According to GGA-PBE, a (010) slab of orthorhombic SnSi2Ge3 (Imm2) (H-capped slab of thickness 18.4 Å) has an ionization potential of 4.20 eV.
According to GGA-PBE, a (010) slab of orthorhombic Mo2C (d_slab = 12.1 Å) has a mean distance to the nearest neighbour of 2.083 Å, a distance between the film's outermost nuclei of 10.70 Å and a shortest distance between two atoms of 2.024 Å.
According to GGA-PBE, a (0001) thin film of Co (with a thickness of about 14 Å) has a lattice constant a of 2.491 Å, a mean distance to the nearest neighbour of 2.440 Å and a height between the outermost atoms of 11.97 Å.
At the GGA-PBE level, a two-dimensional crystal of orthorhombic ordered Sn0.5Ge0.5Se (Pmc21) (3L) (remark: doubtful) shows an electron affinity of 4.31 eV.
At the PET-OMAD-S (machine-learned potential) level, trigonal TaNbC (P3m1) shows a formation energy of -0.60 eV/atom.
According to GGA-PBE, monoclinic InBiTaSbO8 (Cm) has a volume of 14.2 Å³/atom.
At the GGA-PBEsol level, the (11-20) surface of SnSi5 (P3m1) (8.0 Å film, hydrogen-capped) shows a calculated smallest direct gap of 1.087 eV.
According to PBE+D3, SiO2 (C2) has a calculated widest gap near the Fermi level of 5.669 eV and a calculated gap between filled and empty levels of 5.669 eV. In experiments on SiO2 (α-quartz, P3121), the band gap is 8.9 eV.
At the GGA-PBE level, a (001) slab of cubic PdSbTe (P213) (d_slab = 10.0 Å) shows a mean distance to the nearest neighbour of 2.689 Å, a distance between the film's outermost nuclei of 8.208 Å and a shortest distance between two atoms of 2.653 Å.
According to MACE-MPA-0 (machine-learned potential), monoclinic ordered CsMgBr0.5ClI1.5 (Pm) has a formation energy of -1.71 eV/atom.
At the r²SCAN level, As_S (site 1 of 5) in trigonal Zn6S5Se (P3m1) (doped with 6.67% arsenic) shows a lattice constant a of 3.835 Å, a lattice constant c of 19.05 Å, a mean distance from the doped site to its 4 nearest neighbours of 2.388 Å and a change in volume per atom of 0.697 %.
According to LDA, a (10-10) slab of trigonal MgSn2Br6 (P-31m) (d_slab = 18.2 Å) has a surface energy of 0.25 J/m2.
According to rev-vdW-DF2+U, Ge_Ni in 3R-AgNiO2 (doped with 25% germanium) has a density of states within about 0.4 eV of the Fermi level of 0.319 states/eV per atom, a spin polarisation near the Fermi level of 78.10 %, a net spin moment of the cell of 3.994 μB and a largest spin moment on one atom of 1.583 μB.
At the PET-MAD-S 1.6+D3(BJ) (machine-learned potential) level, monoclinic SnPtS2Se2 (C2/m) shows a bulk modulus of 42 GPa.
At the r²SCAN level, orthorhombic Cr2MoSi (Ama2) (remark: doubtful: it includes the strain energy of another functional's geometry) shows an energy of mixing from Cr3Si and Mo3Si in the Pm-3n structure of 61.87 meV/atom.
According to GGA-PBE, monoclinic Na3BiO4 (P2/c) (remark: doubtful) has a hole mass (harmonic mean over directions) of 2.651 m_e.